r2SCAN+rVV10 predicts that a surface O atom (bonded to H and Si, and to Hf of the adsorbate; 0.4 Å below the adsorbate-free surface's top heavy atom) beside intact adsorbed HfF4 on a-SiO2 (4.1 OH/nm²) (surface coverage 0.69 nm⁻²) (remark: one small patch, and a learned potential made the glass; the surface is metastable, as it has a lower form) has an O–H bond length of 0.97 Å, an O–Si bond length of 1.66 Å and a substrate–adsorbate bond distance d(O–Hf) of 2.29 Å.
r2SCAN+rVV10 gives a surface O atom (bonded to H and 2 Al; donating an H bond to Cl; 2.5 Å below the adsorbate-free surface's top heavy atom) beside intact adsorbed HfCl4 on amorphous Al2O3 with 7.2 OH per nm² (coverage 0.90 per nm²) (remark: one small patch, and a learned potential made the glass; the surface is metastable, as it has a lower form; a bond of the surface opens) an O–H bond length of 0.98 Å, a d_min(O–Al) of 1.79 Å, an O-Al bond length (max) of 1.80 Å and a H-to-acceptor separation in the H bond donated to chlorine of 2.20 Å.
r2SCAN+rVV10 predicts that an O atom (in C9H17HfN2O3; bonded to H and O, and to Hf of the surface; donating an H bond to O) of the adsorbed product of the step O-Hf(C5H5)(NMe2)2* + O3 → O-Hf(C5H5)(NMe2)(NMeCH2-OOOH)* (earlier: HfCp(NMe2)3 binds at O-H and loses NMe2 as HNMe2) on hydroxylated monoclinic HfO2 (-111) facet with 2.3 terminal OH and 2.3 μ-OH groups per nm² (surface coverage 0.76 nm⁻²) (remark: the product may have lower forms) has an O–H bond length of 1.02 Å, a d_O-O of 1.45 Å, an O–Hf bond length to the surface of 2.44 Å, a H-to-acceptor separation in the H bond donated to oxygen of 1.52 Å and a vertical position with respect to the top non-H surface atom prior to adsorption of 0.4 Å.